Q: What does DFT (LDA) give for CoNiCu2 in P4mm ((001) biaxial strain, ε = -3.6%)?
A: The perpendicular strain ε_⊥ along the (001) normal is 4.631 %.

Q: What does DFT-PBEsol give for Mn3GaN in P4/mmm (-3% biaxial strain in the (001) plane) (remark: not the ground state)?
A: The perpendicular strain ε_⊥ along the (001) normal is 1.460 %.

Q: What does DFT-PBEsol give for GeSi3O8 in P-4 ((001) biaxial strain, ε = +2.4%)?
A: The perpendicular strain ε_⊥ along the (001) normal is -1.124 %.

Task: estimate the DFT-PBE result for orthorhombic Tl2Ba2CuO6 in Cmce ((001) biaxial strain, ε = -1.6%) (remark: doubtful).
Answer: perpendicular strain ε_⊥ along the (001) normal 1.358 %

Q: What does DFT-PBEsol give for AgO in P4_2/mmc ((001) biaxial strain, ε = -0.75%)?
A: The perpendicular strain ε_⊥ along the (001) normal is 0.798 %.

Task: estimate the DFT-PBEsol result for Mg4MnO5 in I4/mmm ((001) biaxial strain, ε = +2%).
Answer: perpendicular strain ε_⊥ along the (001) normal -1.448 %

Task: estimate the DFT-PBEsol result for BaCaNb2O6 in P4/mmm ((001) biaxial strain, ε = -3%).
Answer: perpendicular strain ε_⊥ along the (001) normal 1.903 %

Task: estimate the DFT-r2SCAN result for ThIr2Si2 in P4/nmm ((001) biaxial strain, ε = +3%).
Answer: perpendicular strain ε_⊥ along the (001) normal -2.766 %

Task: estimate the DFT-r2SCAN result for Ru2Ge3 in P-4c2 (+1.5% biaxial strain in the (001) plane).
Answer: perpendicular strain ε_⊥ along the (001) normal -1.267 %

Task: estimate the DFT-PBE result for Rb2ClBr in P4/mmm ((001) biaxial strain, ε = +1.5%).
Answer: perpendicular strain ε_⊥ along the (001) normal -0.353 %

Q: What does DFT-PBEsol give for Pb2HfTiO6 in Pmm2 (+1% biaxial strain in the (001) plane)?
A: The perpendicular strain ε_⊥ along the (001) normal is -1.189 %.

Task: estimate the DFT-PBE result for MnFeNi6 in P4/mmm ((001) biaxial strain, ε = +1.2%).
Answer: perpendicular strain ε_⊥ along the (001) normal -1.325 %

Task: estimate the DFT-PBE result for Sr2TiCrO6 in P4/mmm (-2.25% biaxial strain in the (001) plane).
Answer: perpendicular strain ε_⊥ along the (001) normal 1.719 %

Q: What does DFT (LDA) give for LaAlSi in I41md (-2.4% biaxial strain in the (001) plane)?
A: The perpendicular strain ε_⊥ along the (001) normal is 1.397 %.

Task: estimate the DFT-PBEsol result for PbCdGeS4 in I-4 ((001) biaxial strain, ε = +2.4%).
Answer: perpendicular strain ε_⊥ along the (001) normal -4.337 %

Q: What does DFT (LDA) give for NdAlGe in I4_1md ((001) biaxial strain, ε = +2.4%)?
A: The perpendicular strain ε_⊥ along the (001) normal is -1.775 %.

Q: What does DFT-PBEsol give for CsKY2Cd2N4 in I-42m ((001) biaxial strain, ε = -0.8%)?
A: The perpendicular strain ε_⊥ along the (001) normal is 0.304 %.

Task: estimate the DFT-r2SCAN result for Y3Si6N11 in P4bm ((001) biaxial strain, ε = +3%).
Answer: perpendicular strain ε_⊥ along the (001) normal -1.069 %

Q: What does DFT-r2SCAN give for GaAl7As8 in P-4m2 ((001) biaxial strain, ε = +3%)?
A: The perpendicular strain ε_⊥ along the (001) normal is -2.916 %.

Task: estimate the DFT-r2SCAN result for MnO2 in P4_2nm ((001) biaxial strain, ε = -1.5%).
Answer: perpendicular strain ε_⊥ along the (001) normal 1.119 %

Q: What does DFT-PBE give for Ba2TiMoO6 in P4/mmm (-1.5% biaxial strain in the (001) plane)?
A: The perpendicular strain ε_⊥ along the (001) normal is 1.228 %.

Q: What does DFT-PBE give for Ti2Pt2SiGe in P-4m2 ((001) biaxial strain, ε = -1.6%)?
A: The perpendicular strain ε_⊥ along the (001) normal is 2.020 %.

Q: What does r2SCAN+D3(BJ) give for LiOH in P4/nmm ((001) biaxial strain, ε = -1%)?
A: The perpendicular strain ε_⊥ along the (001) normal is 1.113 %.

Q: What does DFT-PBEsol give for BaLaCo2O6 in P4/mmm ((001) biaxial strain, ε = -1%)?
A: The perpendicular strain ε_⊥ along the (001) normal is 1.252 %.